{"compound": "Sc4Ti2C5", "space_group": "C2/m", "method": "r2SCAN", "calculated VBM–CBM gap [eV]": 0.00}
{"compound": "BeO", "space_group": "F4̄3m", "method": "r2SCAN", "bulk modulus K [GPa]": 225, "expt.": "BeO (bromellite, P63mc): bulk modulus 210 GPa"}
{"compound": "NF₃", "space_group": "I4̄3m", "system": "(111) facet", "method": "r2SCAN+rVV10", "specific surface energy [J/m^2]": 0.08}
{"compound": "Mg₂ZnGa", "space_group": "I4/mcm", "method": "r2SCAN, for the best-conducting or the mean polarisation", "first plasmon energy Ep (best-conducting or mean polarisation) [eV]": 12.59}